{"formula": "hydroxylated α-Al2O3(0001), with 15.3 bridging OH per nm²", "case": "Cl atom (bonded to Mo; accepting an H bond from O) of intact adsorbed MoOCl4, coverage 0.73 per nm²", "xc": "HSE06 ΔSCF on r2SCAN+rVV10 geometries", "remark": "not checked against measurements; a bond of the surface opens; less sure, as electrons probably drifted into a level that the hole pulls down", "Cl 2p3/2 core-level shift (CLS) from the line of Cl bound to Mo in gas-phase MoOCl4 [eV]": -3.46}